First-principles data

diamond cubic silicon (Fd-3m), germanium-carbon pair (Ge_Si–C_i), charge -1, spin 1/2, about Cs symmetry, nucleus: Si with 1 C at 1.76 Å and 2 Si at 2.28 Å, with the most spin; hybrid DFT (HSE06) (remark: the isotropic part lacks core polarization); ²⁹Si a_iso -125 MHz; axial component b of the ²⁹Si hyperfine tensor (A∥ = a + 2b) -42.4 MHz
gas-phase dissociative ionization e⁻ + GeCl3(OEt) → GeCl3 + OEt⁺ (rearranged) + 2 e⁻; B2GP-PLYP-D3(BJ)//ωB97X-D3(BJ) (remark: not checked against measurements); 0 K thermochemical limit for the reaction 10.02 eV
tungsten carbide (P-6m2), H randomly substituted for C, C-site fraction 6%, overall site fraction 2.9/100, no phonons, direction-averaged; PBEsol + Kubo-Greenwood (remark: not checked against measurements; the extrapolation to zero broadening is over 20% unsure); ρ_0 71.1 μΩ cm; residual resistivity per unit defect concentration 24 μΩ cm per % of sites
amorphous In2O3, O atom (neighbours In at 2.09 Å (which has 5 O), In at 2.13 Å (6 O), In at 2.13 Å (5 O), In at 2.58 Å (6 O); 2.78 Å from the defect) at an O vacancy holding two H (charge 0; as two H on metals; the missing O was bonded to 4 In; nearest metals In at 2.0 Å, In at 2.2 Å, In at 2.3 Å, In at 2.6 Å and In at 3.7 Å); r2SCAN ΔSCF (remark: not checked against measurements; a learned potential made the glass); O 1s core-level binding energy shift relative to the O average in the defect-free film -0.01 eV
terminal O atom attached to only one Si near the a-SiO2/monolayer MoS2 heterointerface, in the amorphous SiO2, 1.5 Å away from interface 1; TASK (remark: one site in one model; shallow levels aren't counted; a metastable neutral radical may be missing); energetically favoured defect charge q throughout the energy gap of single-layer MoS2 -1 e
bare Mo(110), reaction C4H4N* + H2 → pyrrole + H* at a full inhibitor layer of pyrrole (bound by pyrrole → C4H4N* + ½ H2; 4.6 per nm²), 1.54 nm² cell, gas at 10 Pa; transition-state theory on rev-vdW-DF2//r2SCAN+rVV10 (remark: r2SCAN+rVV10 missed its lab check on layers' densities and losses); Arrhenius activation energy of the gaseous product's desorption step, 250 °C 0.46 eV; base-10 logarithm of the product desorption rate constant in s⁻¹ at 250 °C 11.2
bare molybdenum(110) versus amorphous SiO2, OH coverage 4.1 nm⁻², initial uptake of Mo(CO)6 after the inhibitor C6H6 (100 Pa; a layer with a one-molecule gap in each cell wherever it stays), precursor partial pressure 10 Pa; transition-state theory on optB88-vdW//r2SCAN+rVV10 (no better than guessing on published processes) (remark: r2SCAN+rVV10 missed its lab check on sticking probabilities; first steps on ideal surfaces, not a film's selectivity; one patch of a glass that a learned potential made; the slab has a lower form; this approach missed its lab check on selectivity; uptake on Mo(110) may be too high); base-10 logarithm of the uptake rate on Mo(110) relative to SiO2 at 150 °C 7.1; base-10 logarithm of the uptake rate on Mo(110) relative to SiO2 at 250 °C 6.6; base-10 logarithm of the uptake rate on Mo(110) relative to SiO2 at 350 °C 6.2
gas-phase ion-pair formation e⁻ + AlEt2Cl → AlEtCl⁻ + C2H5⁺ + e⁻; PBE0-D3(BJ)//ωB97X-D3(BJ) (remark: not checked against measurements); 0 K thermochemical limit for the reaction 9.82 eV
vacuum-separated ZrO2 (111) slab containing 5 cation layers and constructed from the monoclinic structure (space group P21/c), O → NH substitution, 2 per 49 Å² on each side; one-shot HSE06 on r2SCAN+rVV10 orbitals and geometries (remark: not checked against measurements); specific surface energy (mean of both faces, relative to the crystal and free NH3 and H2O at 0 K) 1.85 J/m^2; excess energy over the bulk monoclinic (P21/c) polymorph and free NH3 and H2O molecules at 0 K 569.7 meV per cation; total-energy change per substitution of NH for O on the bare film, with uptake of NH3 and release of H2O (negative when energetically favoured) 0.933 eV
the gas-phase dissociative ionization e⁻ + SiCl(NMe2) → Si(NMe2)⁺ + Cl + 2 e⁻; CCSD(T)//ωB97X-D3(BJ) (remark: not checked against measurements); 0 K thermochemical limit for the reaction 10.87 eV
α-cristobalite SiO2(101) at a surface fluorine density of 4.9 nm⁻², etch step (*O)SiF3 + H(g) → *O• + SiHF3(g) (H• breaking the last Si-O back bond, from the Si side; once the site has reacted with 2 HF), 1.63 nm² supercell; r2SCAN+rVV10 (remark: this method missed its lab check on barriers; semilocal DFT tends to lower or remove radicals' barriers); barrier height measured from the adsorbed state 2.02 eV; apparent activation barrier relative to the separated reactants 1.99 eV; backward barrier from the adsorbed product state 0.42 eV; overall energy barrier, desorption included (largest energy rise from any state to any later state) 2.04 eV
In3Zr (I4/mmm); DFT (r2SCAN); lattice parameter along the a axis 4.324 Å; c 19.076 Å
fluorinated silicate glass (SiOF) containing 7 at.% F (Si36F8O68 cell), reaction Si-O + HF → Si-F + H-O of one molecule with one Si-O bond, breaking one 1.63 Å bond, chosen for its low saddle-point energy, between an attacked Si with 4 O ligands and a leaving O linking 2 Si at an angle of 132°; r2SCAN on r2SCAN+rVV10 geometries (remark: the same calculation in r2SCAN+rVV10 missed its lab check on reaction energies; the glass is a bond-switching model); reaction energy relative to the gas-phase molecule and the pristine glass (negative = exothermic) 0.21 eV
ZrSiO4 in the amorphous state, reaction Si-O + H2O → Si-OH + H-O of one molecule with one Si-O bond, at one 1.67 Å bond picked for a low transition state, with the attacked Si bonded to 4 O, and the leaving O to 1 Si and 2 Zr at angles of 98° and 105° to the bond, at the transition state; r2SCAN+rVV10 (remark: a learned potential made the glass); internuclear distance r between the attacked silicon and the leaving oxygen 2.63 Å; internuclear distance r between the attacked silicon and the oxygen of the attacking molecule 1.76 Å; r(O_mol···H_transferred) 1.00 Å; distance d(O–H) between the leaving and transferred atoms 1.72 Å
a-In-Zn-O (cation ratio In:Zn = 1:2), Zn atom (bonded to 4 O at 1.89 to 2.17 Å), quenched structure 2, no defects; DFT (r2SCAN) (remark: such values missed their lab check; a learned potential made the glass); zinc-67 quadrupolar coupling C_Q 26.3 MHz; quadrupolar asymmetry parameter η_Q 0.72
N-doped anatase TiO2 (2 N on O sites and 1 O vacancy per 16 formula units), lowest arrangement found, stress-free, space group Pm, the ideal anatase cell's axes a ≤ b, single domain at 0 K and fixed strain; DFT-PBEsol (remark: the same calculation in r2SCAN+rVV10 missed its lab check); relative permittivity ε_r in the b direction from the D–E chord between ±1 MV/cm 57.7; induced dipole moment per unit volume along b at 1 MV/cm (dielectrically stiffer sense) 5.01 μC/cm2; energy storage density at 1 MV/cm along b, in the stiffer direction 2.49 J/cm³; electric-field-induced polarisation under 1 MV/cm in the more polarisable sense of the b axis 5.02 μC/cm2; energy-storage density W at E = 1 MV/cm (E ∥ b, softer polarity) 2.50 J/cm³
Mo monovacancy in a free-standing MoSi2N4 monolayer; hybrid DFT (HSE06) (remark: such sites, shapes and spins missed their lab check); net spin magnetic moment (q = 0) 0.0 μB; net spin magnetic moment (q = -1) 1 μB; net spin magnetic moment (q = -2) 2 μB
Al7GaN8 (Cm), antimony incorporated on the gallium sublattice, chemically ordered alloy; r2SCAN with HSE06 band edges (remark: the host's gap may be too narrow); acceptor level (0/−) above E_v 4.73 eV; acceptor level (0/−) below E_c 0.50 eV
Zn-V co-doped wurtzite AlN with 25% Zn and 12.5% V on the cation sites, 0 GPa, Al30Zn12V6N48 quasirandom supercell, single configuration, one polar domain; hybrid DFT (HSE06) (remark: not checked against measurements); stiffness tensor element c11 327 GPa; stiffness tensor element c12 131 GPa; stiffness tensor element c13 110 GPa; stiffness tensor element c33 301 GPa; stiffness tensor element c44 90 GPa
a-InGaZnO (In:Ga:Zn = 5:1:6), O atom (of a hydroxyl; neighbours Zn at 1.99 Å (which has 4 O), Zn at 2.08 Å (4 O), In at 2.35 Å (6 O); H at 0.971 Å; 0.97 Å from the defect) at interstitial H (charge -1; as a hydroxyl; nearest metals Zn at 2.4 Å, Zn at 2.5 Å, In at 2.7 Å, Zn at 2.9 Å and Zn at 3.3 Å); HSE06 on r2SCAN geometries (remark: such values missed their lab check; a learned potential made the glass; it may ionize in a larger cell; metals trap two of the electrons, and in HSE06 such forms are almost never as stable as charge +1); C_Q(¹⁷O) -6.21 MHz; quadrupolar asymmetry parameter η_Q 0.09
amorphous InGaZnO4, Zn atom (bonded to 5 O; 3.91 Å from the defect) at an O vacancy holding two H (charge 0; as two H on metals; the missing O was bonded to 3 In and 1 Ga; nearest metals Ga at 1.7 Å, In at 2.1 Å, In at 2.3 Å, In at 2.6 Å and Zn at 3.4 Å); DFT (r2SCAN) (remark: not checked against measurements; a learned potential made the glass; with the core hole its sign may differ); initial-state Zn 1s binding energy relative to the average for zinc in the defect-free film -0.04 eV; defect-induced initial-state shift in the Zn 1s binding energy of the same atom -0.11 eV
gas-phase reaction B(OH)2 → B(OH) + OH; ωB97M-V//PBE0-D3(BJ) (remark: not checked against measurements); bond dissociation enthalpy at 298 K 399.6 kJ/mol; Gibbs energy change on reaction at 298 K and 1 bar 355 kJ/mol; Gibbs energy change on reaction at 500 K and 1 bar 324 kJ/mol; Gibbs energy change on reaction at 700 K and 1 bar 294 kJ/mol
pristine Cu(111), surface Cu atom (bonded to 9 Cu, and to N of the adsorbate; 0.2 Å above the adsorbate-free surface's top heavy atom; one of 2 alike) beside the adsorbed product of the step SiMe3* → SiMe2* + Me* (earlier: SiMe3(NMe2) dissociates at its bond to NMe2), coverage 1.14 × 10¹⁴ cm⁻²; r2SCAN on r2SCAN+rVV10 geometries (remark: the product may have lower forms); net Bader charge of the copper atom in the ground state 0.20 e; final-state partial charge on Cu from Bader analysis, including the charge of the core hole 0.69 e; difference between the highest and lowest initial-state Cu 2p3/2 shifts of like atoms 0.08 eV
gaseous Ta(NMe2)5, name: pentakis(dimethylamido)tantalum (PDMAT); r2SCAN-D4//ωB97X-D3(BJ) (remark: not checked against measurements; the ion is at best metastable); EA_adiab -0.26 eV; vertical electron detachment energy of the anion 0.23 eV